RPBE ΔSCF on r2SCAN+rVV10 geometries predicts that an Al atom (bonded to 3 Cl, and to O of the surface) of intact adsorbed AlCl3 on Mo(110) with half a monolayer of O adsorbed at three-fold hollows in a (2×1) pattern (0.89 nm⁻² coverage) (remark: not checked against measurements; at best metastable, as a reacted form is lower) has a core-level Al 2p3/2 binding-energy shift (relative to Al bonded to 3 Cl in gaseous AlCl3, after adding the adsorbate-free surface's work function) of -2.51 eV.
HSE06 hybrid DFT gives substitutional Au on the Hf site in monoclinic HfO2 (charge -2, spin 1/2, about C1 symmetry, nucleus: O with 3 Hf at 2.08 to 2.22 Å and 1 Au at 2.09 Å, 2.09 Å from the atom with the most spin) a net p spin on the atom (in its PAW sphere) of 0.060 electrons.
rev-vdW-DF2 predicts that the reaction Rh(Me-amd)(CO)2(g) + [Al(CH3)2Cl]2(g) + 2 H2(g) → RhAl(s) + Al(Me-amd)Cl2(g) + 2 CO(g) + 4 CH4(g) (Me-amd: N,N'-dimethylacetamidinate) (remark: this method missed its lab check, putting depositions too far uphill) has an electronic reaction energy of -3.85 eV, a reaction free energy with each gas at 1 bar (200 °C) of -5.39 eV, a reaction free energy with each gas at 1 bar (300 °C) of -5.74 eV and a reaction free energy with each gas at 1 bar (400 °C) of -6.08 eV.
PBE0-D3(BJ)//ωB97X-D3(BJ) gives the gas-phase dissociative electron attachment e⁻ + Mo(PMe3) → Mo⁻ + PMe3 (remark: not checked against measurements; a ground state's spin is unsure) a thermochemical threshold energy at 0 K of 0.16 eV.
transition-state theory on HSE06-D3(BJ)//r2SCAN+rVV10 predicts that the reaction O-[C6H15Si]* + MoCl5 → O-MoCl4* + [C6H15Si]Cl at a full inhibitor layer of butyl(dimethylamino)dimethylsilane (bound by SiMe2(nBu)(NMe2) + H* → SiC6H15* + C2H7N; 2.7 per nm²), less one molecule per cell, on OH-terminated amorphous Al2O3 (7.2 OH nm⁻²) (10 Pa gas pressure, 1.11 nm² cell) (remark: not checked against measurements; from a constrained structure, not a true saddle; one patch of a glass that a learned potential made; the reference layer relaxed to a lower form; the slab has a lower form; the true top may be higher; with estimated vibrations) has a log10 of the rate constant of the reaction from the adsorbed state in s⁻¹ (400 °C) of 0.9.
HISS predicts that an N dangling bond (backed by three Ga) near the interface of Si3N4 on the polar faces of Al0.25Ga0.75N (0.9 Å into the Al0.25Ga0.75N from interface 2, the N face, (000-1), of Al0.25Ga0.75N against Si3N4, total charge 0, reaction: N-H + H′2 → N-H′ + HH′) (remark: one path at one site in one model; an end point may not be fully relaxed; more than one step, with one saddle converged; not checked against measurements) has an energy of the transition state relative to the neutral passivated site alone and H2 in the gas of 1.76 eV.
HISS gives one added water molecule (whole or as two hydroxyls) in amorphous Ga-Zn oxide (Ga:Zn = 1:1) (at a site beside a void where it rests at charge 0 as two hydroxyls, with O bonded to Zn at 2.10 Å, Zn at 2.16 Å, Ga at 2.16 Å, and O bonded to Ga at 1.88 Å, Zn at 2.17 Å, Zn at 2.44 Å) (remark: a learned potential made the glass; not checked against measurements, and a related check on crystals missed; one site in one model) an energy as two hydroxyls less that as the whole molecule of -0.32 eV.
r2SCAN meta-GGA gives a Zn atom (bonded to 4 O; 3.87 Å from the defect) at an O vacancy (charge +2; the missing O was bonded to 3 In and 1 Zn; nearest metals Zn at 1.7 Å, In at 2.6 Å, In at 2.7 Å, In at 2.8 Å and Zn at 3.2 Å) in amorphous In-Zn oxide (In:Zn = 1:3) (remark: such values missed their lab check; a learned potential made the glass; includes a lasting rearrangement of the glass) a quadrupole coupling C_Q of ⁶⁷Zn of 20.7 MHz and a field-gradient asymmetry η of 0.29.
ωB97X-D3(BJ) gives gaseous InF2I (name: difluoroiodoindium) a Hirshfeld charge on the In atom of 0.76 e, a Hirshfeld charge on each F atom of -0.35 e and a Hirshfeld charge on the I atom of -0.07 e.
rev-vdW-DF2//r2SCAN+rVV10 predicts that the removal of one surface atom as ZnCl2(g) on InGaZnO4 (amorphous, OH-terminated, rearranged) with Cl substituted for OH at an areal density of 5.2 nm⁻² (1.16 nm² surface cell) (remark: not checked against measurements; a rebuilt layer, which a real surface needn't reach; an upper bound; one patch of a glass that a learned potential made) has a removal energy (at the easiest site found, with any ligands taken from the surface) of 3.19 eV.
transition-state theory on r2SCAN+rVV10 gives the reaction Si-O + H2 → Si-H + H-O of one molecule with one Si-O bond in glassy SiO2 (scission of a representative 1.63 Å bond, with 4 O around the attacked silicon and 2 Si subtending 128° at the leaving oxygen) (remark: not checked against measurements; a learned potential made the glass; may be several orders of magnitude too high; no tunnelling or back reaction) a log10 of the rate constant in s⁻¹ (once the molecule is beside the bond, 25 °C) of -35.7 and a log10 of the rate per bond in s⁻¹ (in equilibrium with the gas at 1 bar, 25 °C) of -37.0.
transition-state theory on PBEsol with r2SCAN+rVV10's prefactor gives a single Ag adatom at a close-packed step of Cu(100) (remark: the same calculation in r2SCAN+rVV10 missed its lab check on barriers; the prefactor is assumed, and may be tenfold off) a rate per path of descending the step by exchange (25 °C) of 0.22 s⁻¹, a rate per path of descending the step by exchange (100 °C) of 90 s⁻¹, a rate per path of descending the step by exchange (250 °C) of 87000 s⁻¹ and a rate per path of descending the step by exchange (400 °C) of 3.9e+06 s⁻¹.
G0W0@r2SCAN on r2SCAN+rVV10 geometries gives wurtzite AlN ((0001) film at -3% biaxial strain) (remark: the same calculation in HSE06 missed its lab check) a calculated band gap of 6.9 eV.
rev-vdW-DF2 predicts that H2 adsorbed on Ru(10-15) precovered with 5.9 C2H5 per nm² (1.35 nm² cell) (remark: the layer rearranges into a lower form than its reference; it may split as it lands; the search may have missed a lower arrangement of the layer) has a shortest bond from adsorbate H to surface Ru of 1.73 Å and a H-H bond length within the adsorbate of 0.92 Å.
PBE0-D3(BJ)//ωB97X-D3(BJ) predicts that the gas-phase dissociative electron attachment e⁻ + MoCl3(OEt) → MoCl3 + OEt⁻ (remark: not checked against measurements) has a thermochemical threshold energy at 0 K of 1.73 eV.
transition-state theory on r2SCAN+rVV10 gives the etch step (*N)2(*NH)TiF + HF(g) + H2O(g) → (*N)2TiF2···*NH2 + H2O(g) (HF adding across the Ti-N back bond (to *NH), with H2O as the proton's relay; Ti in place of the reacting Si atom) on (0001)-oriented β-Si3N4 covered by NH2 and NH species at respective areal densities of 6.0 and 6.0 per nm² (1.50 nm² surface cell) (remark: this method missed its lab check on barriers; a lower path may exist) a log10 of the rate constant of crossing the barrier in s⁻¹ (from the adsorbed state, 25 °C) of 1.2, a log10 of the rate constant of crossing the barrier in s⁻¹ (from the adsorbed state, 250 °C) of 6.0 and a log10 of the rate constant of crossing the barrier in s⁻¹ (from the adsorbed state, 600 °C) of 8.6.
ωB97M-V//ωB97X-D3(BJ) gives cleavage of the ZrH2–O bond in gas-phase Zr(O)H2 (remark: not checked against measurements) a bond dissociation energy at 0 K of 7.85 eV.
RPBE at r2SCAN's lattice predicts that a defect pair of a substitutional B impurity and a substitutional Be impurity in cubic diamond (C) (charge 0, nearly C3v symmetry, atom: the defect's B, with 3 C and 1 Be as neighbours) has a single-atom (Einstein) wavenumber (stiffest axis, with all other atoms held) of 1026 cm-1.
HSE06-D3(BJ)//r2SCAN+rVV10 gives the reaction SiH2(g) + H* → SiH3* (insertion in a surface bond) at a surface Ge atom on hydrogen-passivated germanium (111) surface (1.25 nm² surface cell) (remark: not checked against measurements; a structure isn't fully relaxed) a reaction energy (from the separated reactants to the product) of -3.17 eV.
CCSD(T)//ωB97X-D3(BJ) predicts that the gas-phase ion-pair formation e⁻ + Zn(OiPr) → Zn⁺ + OiPr⁻ + e⁻ (remark: not checked against measurements) has a thermochemical threshold energy at 0 K of 8.99 eV.
ωB97M-V//PBE0-D3(BJ) predicts that the gas-phase reaction SiH2Br2 → SiHBr + HBr (remark: not checked against measurements) has a reaction enthalpy at 298 K of 262.8 kJ/mol.
ωB97X-D3(BJ) predicts that gaseous SiH3(OiPr) (name: isopropoxysilane) has a Si-H distance (center to ligand) of 1.490 Å, a Si-O distance of 1.643 Å, a smallest H-Si-H angle of 108 degrees, a largest H-Si-H angle of 110 degrees, a smallest H-Si-O angle of 107 degrees and a largest H-Si-O angle of 112 degrees.
r2SCAN meta-GGA predicts that Ru_Al at the unstable stacking fault (USF) of the [001](110) slip system in RuAl in Pm-3m, #221 (remark: this method probably overstates the magnetism) has a Bader charge of Ru (on the site nearest the fault plane) of -0.03 e, a distance from Ru to its nearest atom (on the site nearest the fault plane) of 2.46 Å, a Bader charge of Ru (far from the fault) of 0.07 e and a distance from Ru to its nearest atom (far from the fault) of 2.593 Å.
DFT (PBEsol) predicts that B1 SrO (stress-free, space group Fm-3m, pseudocubic axes a ≤ b ≤ c) has a lattice constant a of 5.125 Å, a lattice constant b of 5.125 Å, a lattice constant c of 5.125 Å and a volume per formula unit of 33.66 Å³.
HSE06 on r2SCAN+rVV10 geometries predicts that Pca2₁ ZrO2 with 9.38% Ce on the cation sites (fully relaxed, one Zr29Ce3O64 SQS, uniform switching through the tetragonal P4_2/nmc structure) has a calculated band gap (at the transition state) of 4.0 eV.
scalar-relativistic ωB97M-V gives an isolated He⁰–Fe⁰ atom pair (spin treatment: unrestricted, state: lowest found) (remark: unlike r2SCAN's) a net number of unpaired spins (0.7 Å apart) of 2 and a net number of unpaired spins (1.3 Å apart) of 2.
rev-vdW-DF2 predicts that adsorbed CNH on Si-terminated CoSi2(111) has a shortest bond from adsorbate C to surface Co of 1.77 Å, a C-N bond length within the adsorbate of 1.20 Å and a N-H bond length within the adsorbate of 1.01 Å.
transition-state theory on r2SCAN-D4//PBE0-D3(BJ) predicts that the gas-phase reaction Ti(NEtMe)4 + H2 → TiH(NEtMe)3 + HNEtMe (remark: not checked against measurements) has a log10 of the rate per molecule in s⁻¹ under 100 Pa of the co-reactant (200 °C) of -9.3, a log10 of the rate per molecule in s⁻¹ under 100 Pa of the co-reactant (300 °C) of -7.2 and a log10 of the rate per molecule in s⁻¹ under 100 Pa of the co-reactant (400 °C) of -5.7.
LAK on r2SCAN geometries predicts that an O atom (bonded to 2 In and 2 Zn; to 3 In and 1 Zn without the defect; 2.25 Å from the defect) at an O vacancy holding two H (charge 0; as two H on metals; the missing O was bonded to 2 In and 1 Zn; nearest metals Zn at 1.9 Å, In at 2.0 Å, In at 2.1 Å, In at 3.1 Å and In at 3.4 Å) in a-In-Zn-O (cation ratio In:Zn = 1:1) (remark: such values missed their lab check; a learned potential made the glass; includes a lasting rearrangement of the glass) has a quadrupole coupling C_Q of ¹⁷O of 2.56 MHz.
RPBE on r2SCAN geometries gives an extra Ge atom in amorphous TiN (relaxed from the largest voids, mean over sites) (remark: not checked against measurements; a learned potential made the glass; the glass settled further at some sites) a solution energy (against bulk Ge) of 1.44 eV.
r2SCAN+rVV10 predicts that the removal of one surface atom as SiBr4(g) on H-capped Si(100)-(2×1) dimer surface, one H per dimer atom, after Br substitution of 5.1 H per square nanometre (1.18 nm² surface cell) (remark: not checked against measurements; an upper bound) has a removal energy (at the easiest site found, with any ligands taken from the surface) of 6.41 eV.
r2SCAN+rVV10//rev-vdW-DF2 predicts that atomic H adsorbed on Al-terminated θ-CuAl2(001) precovered with 10.9 F per nm² (surface cell area 1.46 nm²) (remark: the same calculation in rev-vdW-DF2 missed its lab check on clean surfaces; the surface itself rearranges; the layer has a lower arrangement that the search missed; the search may have missed a lower arrangement of the layer; may include a further rebuilding of the surface) has a formation energy (against H2(g)) of -0.46 eV and a change in adsorption energy from the clean surface (positive if weaker) of -0.39 eV.